Computed values

When Ni segregated to the coincidence interface between Mo(110) and TiN(001) (one solute atom per 0.84 nm², matched at 12:10 surface cells, rotated by 26.2°, TiN strained by -1.9% and -4.1%) is calculated with DFT (PBEsol) (remark: the same calculation in r2SCAN missed its lab check; an idealized interface, with no sites tried inside the TiN; the fracture surfaces are metastable), the solute-induced change in the work of separation per solute atom in the Rice-Wang model, solute on the Mo side after fracture (negative = embrittling) is -0.34 eV.
When a regular Al–O bond near the a-Al2O3/monolayer WSe2 interface (1.8 Å into the amorphous Al2O3 from interface 1, total charge 0, reaction: among the atoms of Al-O + H2, a step that breaks Al-O and H-H and forms Al-H, Al-O and O-H) is calculated with HISS (remark: one path at one site in one model; an end point may not be fully relaxed; not checked against measurements), the initial-state energy relative to the isolated neutral site and gas-phase H2 is 0.67 eV.
We ran TASK on an O vacancy with added H near the interface of amorphous SiO2 on monolayer MoS2 (1.8 Å into the amorphous SiO2 from interface 1) (remark: one site in one model; includes a wider rearrangement of the stack; the same calculation in HSE06 missed its lab check) and found that its defect level (+1/0) above the valence band edge of monolayer MoS2 is 1.44 eV.
We ran rev-vdW-DF2 on the band of the Si-O stretch of OH bonded to Si (mixed with the bend of OH bonded to Si; motion of the slab's own bonds; 6 modes per cell) at the reacting site before the step O-H* + SiMe3(NC4H8) → O-SiMe2(NC4H8)* + CH4 on alpha-cristobalite SiO2 (101) surface carrying 4.9 × 10¹⁴ single silanols/cm² (1.6 nm² cell) (remark: such values missed their lab check in r2SCAN+rVV10) and found that its intensity-weighted centroid of the harmonic frequencies is 895 1/cm.